We ran DFT-HSE06 on C11H12O4 in Cc and found that its calculated band gap is 4.60 eV.
When LaYTeSe in R3m is calculated with DFT-HSE06, the calculated band gap is 0.00 eV.
We ran DFT-HSE06 on CuC10O2N2H8S2 in P-1 and found that its calculated band gap is 2.81 eV.
We ran DFT-r2SCAN on Zr₂Ni₃Ir₃ in Pmmm and found that its calculated band gap is 0.00 eV.
When TlIn₂PaBr₈ in P2/m is calculated with r²SCAN+rVV10, the calculated band gap is 0.61 eV.
When Tl₃HfF₇ in R3m is calculated with DFT-HSE06, the calculated band gap is 4.31 eV.
We ran DFT-r2SCAN on Y2IrGe in P21/m and found that its calculated band gap is 0.00 eV.
We ran DFT-HSE06 on HgZnI₂ in Cmme and found that its calculated band gap is 2.57 eV.
When HfIr₄Zn₂Sn in P4/mmm is calculated with DFT-HSE06, the calculated band gap is 0.00 eV.
When MnCoAs₂ in Pnnm is calculated with DFT-HSE06, the calculated band gap is 0.00 eV.
We ran DFT-HSE06 on Cs₄Rb₃NaBr₈ in R3̄m and found that its calculated band gap is 5.37 eV.
When MgAuBi in F4̄3m is calculated with DFT-HSE06, the calculated band gap is 0.00 eV.